Computed values

Formula; Space group; Case; Method; Result
Mg6CdZnO8; C2/m; neutral O vacancy (site 2 of 4), 32-atom cell; HISS; "calculated max. energy gap near EF 3.304 eV; calculated energy separation between the highest filled and lowest empty states 3.304 eV"
monoclinic Sc4BiAs2; P21/m; Pb dopant on a Bi site, 1 of 4 replaced; HSE06; energy of substitution 0.60 eV
tetragonal Pt2AuGa2(1 0 0) slab; P4/mbm; 7.4 Å thin film; r2SCAN+D3(BJ)-ATM; WF 5.02 eV
hexagonal Zr3Ti3CoSeS; P-6; -; r2SCAN; "density of states N(E) averaged over approximately EF ± 0.4 eV 0.740 states/eV per atom; G_VRH 81.08 GPa; Young's modulus (Voigt–Reuss–Hill average) 204.8 GPa; mixing enthalpy with respect to P-62m Zr3Ti3CoSe2 and P-62m Zr3Ti3CoS2 0.570 meV/atom; isotropic Poisson ratio (VRH) 0.263; polycrystalline longitudinal sound velocity 6.242 km/s"